{"compound": "NaAgCl2", "space_group": "Amm2, orthorhombic", "method": "GGA-PBEsol", "lattice constant a [Å]": 3.769, "lattice constant b [Å]": 3.586, "lattice constant c [Å]": 12.99, "density [g/cm³]": 3.816, "mean distance to the nearest neighbour [Å]": 2.621}